- NaBi2Cl7 (P-1): r²SCAN+rVV10 energy separation between the two highest valence bands 0.02 eV